amorphous SnO2, one H2O molecule
functional: transition-state theory on PBE0-D3(BJ) on r2SCAN+rVV10 geometries
remark: not checked against measurements; a learned potential made the glass; may hold only below about 10^3 Pa; for the intact gas, which may also react with the glass; may be too low, as a cell with no path isn't counted; uncertain by an order of magnitude or more; a real film may be far more permeable; in some cells the barrier is only a lower bound for its path
log10(P / mol m⁻¹ s⁻¹ Pa⁻¹) at 25 °C, infinite dilution, median of one cell: -63.5

amorphous Zr2Al2O7, one N2 molecule
functional: transition-state theory on r2SCAN+rVV10
remark: not checked against measurements; a learned potential made the glass; for the intact gas, which may also react with the glass; uncertain by an order of magnitude or more; a real film may be far more permeable; in some cells the gas is partly an ion, which semilocal DFT favours, or one of the path's saddles is unconfirmed, so the barrier may be too low, or a lower path may be missing, or the barrier is only a lower bound for its path
median log10 gas permeability over 5 cells (mol·m⁻¹·s⁻¹·Pa⁻¹, dilute limit, 25 °C): -100.9
median log10 gas permeability over 5 cells (mol·m⁻¹·s⁻¹·Pa⁻¹, dilute limit, 200 °C): -69.4
median log10 gas permeability over 5 cells (mol·m⁻¹·s⁻¹·Pa⁻¹, dilute limit, 400 °C): -53.5

a-ZrSiO4, one triplet O2 molecule
functional: transition-state theory on PBE0-D3(BJ) on r2SCAN+rVV10 geometries
remark: not checked against measurements; a learned potential made the glass; the search can miss sites where the gas takes an electron or reacts; uncertain by an order of magnitude or more; a real film may be far more permeable; in some cells a lower path may be missing
median log10 gas permeability over 5 cells (mol·m⁻¹·s⁻¹·Pa⁻¹, dilute limit, 25 °C): -54.3
median log10 gas permeability over 5 cells (mol·m⁻¹·s⁻¹·Pa⁻¹, dilute limit, 200 °C): -40.0
median log10 gas permeability over 5 cells (mol·m⁻¹·s⁻¹·Pa⁻¹, dilute limit, 400 °C): -32.7
median log10 gas permeability over 5 cells (mol·m⁻¹·s⁻¹·Pa⁻¹, dilute limit, 900 °C): -25.1

a-MgAl2O4, one H2O molecule
functional: transition-state theory on PBE0-D3(BJ) on r2SCAN+rVV10 geometries
remark: not checked against measurements; a learned potential made the glass; for the intact gas, which may also react with the glass; may be too low, as a cell with no path isn't counted; uncertain by an order of magnitude or more; a real film may be far more permeable; in some cells the gas reacts beyond the saddle
median log10 gas permeability over 2 cells (mol·m⁻¹·s⁻¹·Pa⁻¹, dilute limit, 25 °C): -53.0
median log10 gas permeability over 2 cells (mol·m⁻¹·s⁻¹·Pa⁻¹, dilute limit, 200 °C): -39.5
median log10 gas permeability over 2 cells (mol·m⁻¹·s⁻¹·Pa⁻¹, dilute limit, 400 °C): -32.7

a-TiSi2O6, one Ar atom, at one cell's bottleneck, in a ring of 1 Ti, 7 Si and 8 O atoms, centred 1.75 Å from the nearest atom of the undisturbed glass, closest contact Ar to O 2.66 Å
functional: transition-state theory on r2SCAN+rVV10
remark: not checked against measurements; a learned potential made the glass; uncertain by an order of magnitude or more; a real film may be far more permeable
log_10 of the 25 °C dilute-gas permeability through that cell, expressed in mol s⁻¹ m⁻¹ Pa⁻¹: -34.9
log_10 of the 200 °C dilute-gas permeability through that cell, expressed in mol s⁻¹ m⁻¹ Pa⁻¹: -27.2
log_10 of the 400 °C dilute-gas permeability through that cell, expressed in mol s⁻¹ m⁻¹ Pa⁻¹: -23.4
log_10 of the 900 °C dilute-gas permeability through that cell, expressed in mol s⁻¹ m⁻¹ Pa⁻¹: -19.4

a-Y2Si2O7, one H2 molecule, at one cell's bottleneck, in a ring of 2 Y, 3 Si and 5 O atoms, centred 1.72 Å from the nearest atom of the undisturbed glass, closest contact H to O 2.18 Å
functional: transition-state theory on r2SCAN+rVV10
remark: not checked against measurements; a learned potential made the glass; uncertain by an order of magnitude or more; a real film may be far more permeable
log_10 of the 25 °C dilute-gas permeability through that cell, expressed in mol s⁻¹ m⁻¹ Pa⁻¹: -34.4
log_10 of the 200 °C dilute-gas permeability through that cell, expressed in mol s⁻¹ m⁻¹ Pa⁻¹: -26.7
log_10 of the 400 °C dilute-gas permeability through that cell, expressed in mol s⁻¹ m⁻¹ Pa⁻¹: -22.8
log_10 of the 900 °C dilute-gas permeability through that cell, expressed in mol s⁻¹ m⁻¹ Pa⁻¹: -18.7

amorphous SiO2 with one OH group per six Si atoms (Si36O75H6 model), one NO molecule
functional: transition-state theory on r2SCAN on r2SCAN+rVV10 geometries
remark: not checked against measurements; the glass is a bond-switching model; the search can miss sites where the gas takes an electron or reacts; uncertain by an order of magnitude or more; a real film may be far more permeable; in some cells the top is approximate, as no saddle converged, or what the saddle joins is unconfirmed
median log10 gas permeability over 5 cells (mol·m⁻¹·s⁻¹·Pa⁻¹, dilute limit, 25 °C): -28.5
median log10 gas permeability over 5 cells (mol·m⁻¹·s⁻¹·Pa⁻¹, dilute limit, 200 °C): -23.6
median log10 gas permeability over 5 cells (mol·m⁻¹·s⁻¹·Pa⁻¹, dilute limit, 400 °C): -21.0

a-Ga2O3, one Kr atom, at one cell's bottleneck, in a ring of 6 Ga and 6 O atoms, centred 1.23 Å from the nearest atom of the undisturbed glass, closest contact Kr to O 2.53 Å
functional: transition-state theory on r2SCAN+rVV10
remark: not checked against measurements; a learned potential made the glass; bonds of the glass change; a lower path may be missing; uncertain by an order of magnitude or more; a real film may be far more permeable
log_10 of the 25 °C dilute-gas permeability through that cell, expressed in mol s⁻¹ m⁻¹ Pa⁻¹: -108.1
log_10 of the 200 °C dilute-gas permeability through that cell, expressed in mol s⁻¹ m⁻¹ Pa⁻¹: -73.4
log_10 of the 400 °C dilute-gas permeability through that cell, expressed in mol s⁻¹ m⁻¹ Pa⁻¹: -55.8